Calculated properties

r²SCAN+D4 predicts that LiNb2Se4 in P-3m1 has a mass density of 6.08 g/cm3 and a total DOS at the Fermi energy of 0.481 per eV per atom.

r²SCAN+rVV10 gives MgRhAl in P4/nmm, No. 129 a mass density of 5.49 g/cm3, an atomisation energy per atom of 4.47 eV per atom and a total DOS at the Fermi energy of 0.404 per eV per atom.

r²SCAN gives B33 TiNi in Cmcm, No. 63 a mass density of 6.54 g/cm3, a formation energy with respect to competing phases of -32 meV per atom, an atomisation energy per atom of 5.07 eV per atom and a total DOS at the Fermi energy of 0.39 per eV per atom. In experiments on TiNi (phase not stated), the density is 6.45 g/cm³ (near-equiatomic alloy).

GGA-PBEsol gives Sc₃Be₄Si₂B₂ in I4/mmm, No. 139 a mass density of 3.16 g/cm3 and a total DOS at the Fermi energy of 0.47 per eV per atom.

GGA-PBEsol gives Sr3Ca in Pm-3m a mass density of 2.57 g/cm3 and a total DOS at the Fermi energy of 1.32 per eV per atom.

r²SCAN+rVV10 gives TaC2O4 in C2/m a mass density of 4.33 g/cm3 and an atomisation energy per atom of 6.74 eV per atom.

r²SCAN+rVV10 gives NaNbO2 in P-6m2 a mass density of 5.66 g/cm3, a formation energy with respect to competing phases of 14 meV per atom and an atomisation energy per atom of 5.90 eV per atom.

PBE+D3 gives ZrNbI₄ in Cm, No. 8 a mass density of 6.41 g/cm3 and a total DOS at the Fermi energy of 0.14 per eV per atom.

r²SCAN+rVV10 predicts that NaNbS₂ in P6̄m2, No. 187 has a mass density of 4.20 g/cm3, a formation energy with respect to competing phases of 16 meV per atom and an atomisation energy per atom of 4.95 eV per atom.

r²SCAN predicts that RbH₃ClF₃ in R3, No. 146 has a mass density of 1.98 g/cm3.

r²SCAN predicts that KCd(CO₃)F in P6̄m2, No. 187 has a mass density of 3.93 g/cm3, a formation energy with respect to competing phases of 25 meV per atom and an atomisation energy per atom of 4.62 eV per atom.

r²SCAN gives SiP2 in Pnnm a mass density of 3.10 g/cm3, a formation energy with respect to competing phases of 46 meV per atom, an atomisation energy per atom of 3.92 eV per atom and a total DOS at the Fermi energy of 0.12 per eV per atom.

r²SCAN+rVV10 predicts that pyrite-type MgSe2 in Pa-3 has a mass density of 4.53 g/cm3, a formation energy with respect to competing phases of -22 meV per atom and an atomisation energy per atom of 3.41 eV per atom.

rev-vdW-DF2 predicts that LiGaBr₄ in Cmcm, No. 63 has a mass density of 3.96 g/cm3 and a formation energy with respect to competing phases of 19 meV per atom.

r²SCAN+rVV10 predicts that Ba₂Ge₃Te in Cmcm, No. 63 has a mass density of 5.53 g/cm3, a formation energy with respect to competing phases of 71 meV per atom, an atomisation energy per atom of 4.15 eV per atom and a total DOS at the Fermi energy of 0.26 per eV per atom.

r²SCAN+rVV10 predicts that AgNb₂O₄Br₃ in Cmm2, No. 35 has a mass density of 5.28 g/cm3, an atomisation energy per atom of 5.22 eV per atom and a total DOS at the Fermi energy of 0.114 per eV per atom.

r²SCAN+rVV10 predicts that AgAu₃O₆ in Pc, No. 7 has a mass density of 10.30 g/cm3, a formation energy with respect to competing phases of 44 meV per atom and an atomisation energy per atom of 3.33 eV per atom.

r²SCAN predicts that KCuTe in P6₃/mmc, No. 194 has a mass density of 4.45 g/cm3, a formation energy with respect to competing phases of -4 meV per atom and an atomisation energy per atom of 3.04 eV per atom.

r²SCAN predicts that CsNbTeBr4 in Imm2 has a mass density of 4.11 g/cm3, a formation energy with respect to competing phases of 79 meV per atom and an atomisation energy per atom of 3.31 eV per atom.

r²SCAN gives malayaite (CaSnSiO₅) a mass density of 4.52 g/cm3, a formation energy with respect to competing phases of -3 meV per atom and an atomisation energy per atom of 5.78 eV per atom. Measurements on it find a density of 4.3 g/cm³ (malayaite).

rev-vdW-DF2 predicts that Pb₃As₂ in R3̄m, No. 166 has a mass density of 8.74 g/cm3, a formation energy with respect to competing phases of -10 meV per atom and a total DOS at the Fermi energy of 0.21 per eV per atom.

r²SCAN+rVV10 predicts that SnS in Cmmm, No. 65 has a mass density of 5.29 g/cm3, a formation energy with respect to competing phases of 125 meV per atom, an atomisation energy per atom of 3.67 eV per atom and a total DOS at the Fermi energy of 0.13 per eV per atom. Experimentally, SnS (Pnma) has a cohesive energy of 682 kJ/mol, or 3.53 eV per atom (heats of formation). Experimentally, SnS (herzenbergite, Pnma) has a density of 5.2 g/cm³ (from X-ray cell).

r²SCAN predicts that LaRh₃Ga₂ in P6/mmm, No. 191 has a mass density of 9.29 g/cm3, a formation energy with respect to competing phases of -70 meV per atom, an atomisation energy per atom of 5.19 eV per atom and a total DOS at the Fermi energy of 0.53 per eV per atom.

r²SCAN+rVV10 predicts that Na2NbWO5N in Pc has a mass density of 5.95 g/cm3, a formation energy with respect to competing phases of 21 meV per atom and an atomisation energy per atom of 5.91 eV per atom.

GGA-PBEsol gives Hf₃TaSn₂B₄ in P3m1, No. 156 a mass density of 11.80 g/cm3 and a total DOS at the Fermi energy of 0.29 per eV per atom.

r²SCAN predicts that CuAl2-type FeSn₂ has a mass density of 8.45 g/cm3, a formation energy with respect to competing phases of 124 meV per atom, an atomisation energy per atom of 3.60 eV per atom and a total DOS at the Fermi energy of 0.18 per eV per atom.

r²SCAN gives Li₄SiS₄ in Pnma, No. 62 a mass density of 1.87 g/cm3, a formation energy with respect to competing phases of -32 meV per atom and an atomisation energy per atom of 3.87 eV per atom. When Li4SiS4 (Pnma) is measured, the density is 1.864 g/cm³ (orthorhombic, calculated from X-ray cell).

r²SCAN predicts that Ca₃Bi₂Si₃O₁₂ in Ia3̄d, No. 230 has a mass density of 5.27 g/cm3, a formation energy with respect to competing phases of 71 meV per atom and an atomisation energy per atom of 5.66 eV per atom.

r²SCAN gives LiCa₄Sb₂N in I4̄m2, No. 119 a mass density of 3.72 g/cm3, a formation energy with respect to competing phases of 56 meV per atom and an atomisation energy per atom of 3.65 eV per atom.

r²SCAN gives NaLi₂PtH₃ in P4/mmm, No. 123 a mass density of 5.09 g/cm3, a formation energy with respect to competing phases of 18 meV per atom, an atomisation energy per atom of 2.88 eV per atom and a total DOS at the Fermi energy of 0.06 per eV per atom.

r²SCAN+rVV10 gives Ba₁₅SrTi₁₆O₄₈ in Imm2, No. 44 a mass density of 5.99 g/cm3, a formation energy with respect to competing phases of 2 meV per atom and an atomisation energy per atom of 6.62 eV per atom.

r²SCAN+rVV10 predicts that Na₂TlBS₃ in Cm, No. 8 has a mass density of 3.94 g/cm3 and an atomisation energy per atom of 3.70 eV per atom.